{"compound": "Ag5Pd7", "space_group": "Pmm2", "system": "neutral point defect V_{Pd} (site 3 of 5), supercell of 36 atoms", "method": "DFT (PBEsol)", "DOS near EF (about ±0.4 eV) [states/eV per atom]": 0.863}
{"compound": "Ca3Cu2Sb4Zn2", "space_group": "P-3m1", "system": "neutral point defect Zn_{Sb} (4-fold site), 44-atom host supercell, chemical potentials taken from the elemental phases", "method": "DFT (r2SCAN)", "E_f [eV]": 1.93}
{"compound": "Ba2GaIr", "space_group": "R3m", "method": "DFT (r2SCAN)", "volume per atom [A^3/atom]": 37.6}
{"compound": "IrSi2Ti2", "space_group": "C2/m", "system": "point defect Ru_{Ir}, substituted fraction x = 1/6", "method": "DFT (r2SCAN)", "substitutional energy [eV]": 0.48}
{"compound": "V4GeSiN2", "space_group": "P-6m2", "system": "(11-20) surface, 7.3 Å film", "method": "r²SCAN+D3(BJ)-ATM+SOC", "DOS near EF (about ±0.2 eV) [states/eV per atom]": 0.776}
{"compound": "Ge7Si5Sn2", "space_group": "P1", "method": "DFT (r2SCAN)", "calculated maximum bandgap in the neighbourhood of the Fermi energy [eV]": 0.548, "calculated energy separation between the highest filled and lowest empty states [eV]": 0.548}
{"compound": "IrNi2", "space_group": "I4/mmm", "system": "point defect Pt_{Ni}, substituted fraction x = 1/18", "method": "PET-OMat-S (machine-learned potential)", "substitutional energy [eV]": -0.05}
{"compound": "LiPrO2", "space_group": "P21/c", "system": "(001) surface, 5.5 Å film", "method": "DFT (PBEsol)", "mean nearest-neighbour (NN) spacing [Å]": 1.942, "height difference between the highest and lowest nuclei in the film [Å]": 4.691, "smallest interatomic separation [Å]": 1.834}
{"compound": "C3Lu4", "space_group": "I-43d", "method": "hybrid DFT (HSE06)", "calculated bandgap energy [eV]": 1.26}
{"compound": "Pt4Se10Sn", "space_group": "P-3m1", "method": "HSE06+D3(BJ)", "DOS near EF (about ±0.4 eV) [states/eV per atom]": 0.087}
{"compound": "ClHOSr", "space_group": "P63mc", "system": "point defect I_{Cl}, substituted fraction x = 1/8", "method": "DFT (LDA)", "remark": "doubtful: it includes the strain energy of another functional's geometry", "substitutional energy [eV]": 1.23}
{"compound": "Zr3In2Al", "space_group": "P4/mmm", "system": "Tl substituting for Al, 1 in 4", "method": "DFT (PBEsol)", "substitutional energy [eV]": 0.75}
{"compound": "Rh8Ti", "space_group": "I4/mmm", "method": "PET-OMAD-S (machine-learned potential)", "bulk elastic modulus [GPa]": 259}
{"compound": "Cu2Hf", "space_group": "P6/mmm", "system": "(11-20) surface plane, thickness t = 8.4 Å", "method": "r²SCAN+rVV10", "electron work function [eV]": 4.36}
{"compound": "MoN2Ta", "space_group": "P-6m2", "system": "(11-20) surface plane, thickness t = 4.3 Å", "method": "BEEF-vdW", "calculated bandgap energy [eV]": 0.00}
{"compound": "trirutile Cr2O6Te", "system": "(001) surface plane, thickness t = 9.1 Å", "method": "hybrid DFT (HSE06)", "remark": "doubtful: the cell's symmetry or starting geometry may have kept it from a lower structure", "net magnetization [μ_B/atom]": 0.44}